Simulation summary

crystal	symmetry	system	functional	result
Pb₈S₃O₂SeTe₂	Pmm2, No. 25	-	TM	reflectance R at λ = 589 nm 45.87 %; refractive index at 589 nm 4.450; refractive index at 193 nm 0.983; extinction coefficient κ (λ = 193 nm) 1.887
Rb₂HgF₆	Fm-3m, No. 225	constrained to the Cs₂HgF₆ lattice	r²SCAN	reflectance R at λ = 589 nm 15.95 %; refractive index at 589 nm 1.462; extinction coefficient κ (λ = 589 nm) 0.947; refractive index at 193 nm 1.431; extinction coefficient κ (λ = 193 nm) 0.000
PdPt₂AgO₆	Cmmm, No. 65	-	SOGGA	reflectance R at λ = 589 nm 39.28 %; refractive index at 589 nm 3.552; extinction coefficient κ (λ = 589 nm) 1.637; refractive index at 193 nm 1.492; extinction coefficient κ (λ = 193 nm) 1.456
Zr₂InGe	P4/mmm, No. 123	constrained to the Ti₂InGe lattice	PBEsol	reflectance R at λ = 589 nm 63.92 %; refractive index at 589 nm 2.692; extinction coefficient κ (λ = 589 nm) 4.027; refractive index at 193 nm 1.608; extinction coefficient κ (λ = 193 nm) 2.694
SrW₂O₆	P-31m, No. 162	constrained to the CaW₂O₆ lattice	PBEsol	reflectance R at λ = 589 nm 8.248 %; refractive index at 589 nm 1.806; extinction coefficient κ (λ = 589 nm) 0.010; refractive index at 193 nm 1.748; extinction coefficient κ (λ = 193 nm) 0.759
NbPdNi₂Si₄	Pm, No. 6	-	MN15-L	reflectance R at λ = 589 nm 50.23 %; refractive index at 589 nm 3.450; extinction coefficient κ (λ = 589 nm) 2.816; refractive index at 193 nm 2.000; extinction coefficient κ (λ = 193 nm) 2.465
ZrGa2-type TiAl₂	-	sheared by +2.25% between the [001] and [010] axes	v2-sregTM	reflectance R at λ = 589 nm 56.14 %; refractive index at 589 nm 3.133; extinction coefficient κ (λ = 589 nm) 3.390; refractive index at 193 nm 1.188; extinction coefficient κ (λ = 193 nm) 3.159
Mg₄Pt₂GaPb	P-6m2, No. 187	-	LAK	reflectance R at λ = 589 nm 54.04 %; refractive index at 589 nm 3.375; extinction coefficient κ (λ = 589 nm) 3.199; refractive index at 193 nm 1.373; extinction coefficient κ (λ = 193 nm) 1.837
cubic antiperovskite Ca3GeO	Pm-3m	+3% biaxial strain in the (001) plane	r²SCAN	reflectance R at λ = 589 nm 35.75 %; refractive index at 589 nm 3.331; extinction coefficient κ (λ = 589 nm) 1.407; refractive index at 193 nm 1.153; extinction coefficient κ (λ = 193 nm) 1.534
HfZr₃O₈	I-42m, No. 121	+1.5% isotropic strain within the (100) plane	HSE06	reflectance R at λ = 589 nm 13.59 %; refractive index at 589 nm 2.168; extinction coefficient κ (λ = 589 nm) 0.000; refractive index at 193 nm 2.949
BaBiO3	Pm-3m	at 6 GPa	LAK	reflectance R at λ = 589 nm 0.233 %; refractive index at 589 nm 1.023; extinction coefficient κ (λ = 589 nm) 0.095; refractive index at 193 nm 2.334; extinction coefficient κ (λ = 193 nm) 0.725
La₂Ni₄CuSi₃	P-4m2, No. 115	-	LAK	reflectance R at λ = 589 nm 53.14 %; refractive index at 589 nm 2.497; extinction coefficient κ (λ = 589 nm) 3.014; refractive index at 193 nm 1.708; extinction coefficient κ (λ = 193 nm) 2.015